First-principles data

According to r2SCAN+rVV10, Zr3NbTe8 in #166 has an exfoliation energy of 19.7 meV/Å², an exfoliation energy of 86 meV/atom, an exfoliation energy from a better stacking of 23.1 meV/Å², a layer states at Fermi level of 0.44 per eV per atom and a layer work function of 4.90 eV.